First-principles data

## methyl-terminated amorphous SiO2 with residual OH (2.8 Si-CH3 and 1.4 OH per nm²), a model of SiOCH, reaction [C2H3O2]* + RuCp2 → C5H5* + [C2H3O2]Ru(C5H5) (RuCp2 = bis(cyclopentadienyl)ruthenium) at a full inhibitor layer of acetic acid (bound by AcOH + OH* → C2H3O2* + H2O; 0.7 per nm²), supercell area 1.45 nm², p_gas = 10 Pa
transition-state theory on r2SCAN+rVV10 results
remark: not checked against measurements; a higher saddle may lie on the way; from a constrained structure, not a true saddle; one patch of a glass that a learned potential made; the by-product is still bonded; the slab may have a lower form; with estimated vibrations
log10(r_net / s⁻¹) per site at 150 °C, competing reactions neglected: -36.6
log10(r_net / s⁻¹) per site at 250 °C, competing reactions neglected: -29.7
log10(r_net / s⁻¹) per site at 350 °C, competing reactions neglected: -25.0

## amorphous Si3N4 with 4.3 NH2 and 4.3 NH per nm², reaction [C2H2N3]* + Hf(NMe2)4 → NMe2* + [C2H2N3]Hf(NMe2)3 (Hf(NMe2)4 = tetrakis(dimethylamido)hafnium) at a full inhibitor layer of 1,2,4-triazole (bound by triazole + NH2* → C2H2N3* + NH3; 3.4 per nm²), 1.16 nm² cell, gas at 10 Pa
transition-state theory on HSE06-D3(BJ)//r2SCAN+rVV10 results
remark: not checked against measurements; its edge-sharing tetrahedra may be unusually reactive; one patch of a glass that a learned potential made; the slab has a lower form; with estimated vibrations
log10(r_net / s⁻¹) per site at 150 °C, competing reactions neglected: -16.2
log10(r_net / s⁻¹) per site at 250 °C, competing reactions neglected: -14.4
log10(r_net / s⁻¹) per site at 350 °C, competing reactions neglected: -13.1

## clean Ru(0001), reaction [C6H15O3Si]* + Ru(PhEt)(Et-chd) → [C6H15O3Si]Ru(PhEt)* + Et-chd (Ru(PhEt)(Et-chd) = (1-ethyl-1,4-cyclohexadiene)(ethylbenzene)ruthenium) at a full inhibitor layer of trimethoxy(propyl)silane (bound by Si(nPr)(OMe)3 → SiC6H15O3* + ½ H2; 1.9 per nm²), less one molecule per cell,, supercell area 1.57 nm², p_gas = 10 Pa
transition-state theory on rev-vdW-DF2//r2SCAN+rVV10 results
remark: not checked against measurements; from a constrained structure, not a true saddle; the constraint may raise the top; with estimated vibrations
log10(r_net / s⁻¹) per site at 150 °C, competing reactions neglected: -31.9
log10(r_net / s⁻¹) per site at 250 °C, competing reactions neglected: -24.0
log10(r_net / s⁻¹) per site at 350 °C, competing reactions neglected: -20.3

## amorphous Al2O3 with 7.2 OH per nm², reaction Mo(CO)6 → Mo(CO)5* + CO at a full inhibitor layer of butyl(dimethylamino)dimethylsilane (bound by SiMe2(nBu)(NMe2) + H* → SiC6H15* + C2H7N; 2.7 per nm²), 1.11 nm² cell, gas at 10 Pa
transition-state theory on optB88-vdW//r2SCAN+rVV10 results
remark: not checked against measurements; from a constrained structure, not a true saddle; one patch of a glass that a learned potential made; the final products' energy is unknown; the slab has a lower form; with estimated vibrations
log10(r_net / s⁻¹) per site at 150 °C, competing reactions neglected: -63.1
log10(r_net / s⁻¹) per site at 250 °C, competing reactions neglected: -51.1
log10(r_net / s⁻¹) per site at 350 °C, competing reactions neglected: -42.9